Computed values

With r²SCAN+rVV10, we obtain for the reaction Ru(EtCp)2 → C14H17Ru* + H* (by C-H scission; Ru(EtCp)2 = bis(ethylcyclopentadienyl)ruthenium) at a full inhibitor layer of bis(dimethylamino)dimethylsilane (bound by SiMe2(NMe2)2 → SiC6H17N2* + ½ H2; 1.9 per nm²), less one molecule per cell, on bare ruthenium(0001) (1.57 nm² cell) (remark: not checked against measurements; an unconfirmed saddle) a transition-state level, with the zero of energy at the separated reactants of -0.61 eV, a transition-state energy relative to the adsorbed state of 0.57 eV and a change in transition-state energy due to the inhibitor (inhibited − uninhibited, most favorable site on each) of 1.68 eV.